Calculated properties

CsAlP₂Se₄S₃ (C2)
functional: r2SCAN+rVV10
hole effective mass along the b axis: 2.4 m_e
effective hole mass m_h parallel to [101̄]: 3.7 m_e
hole mass 13° off [101]: 8.0 m_e

Co(ClO₄)₂ (R3̄)
functional: r2SCAN+rVV10
enthalpy of formation: -0.20 eV atom⁻¹

PtB (platinum boride) (R3̄m)
functional: DFT-r2SCAN
shear elastic modulus: 65.1 GPa
elastic modulus (E): 177 GPa
ν: 0.36
calculated density: 14.7 g/cm3
bulk modulus: 200 GPa
elastic anisotropy index Aᵁ: 1.1
experimental value: PtB (hexagonal, P63/mmc): density 17.25 g/cm³ (theoretical density from lattice)

Zr-Mn-Fe compound Zr₂MnFe₃ (R3̄m)
functional: DFT-r2SCAN
fractional change in magnetic moment per fractional change in volume: 1.17
bulk modulus: 134 GPa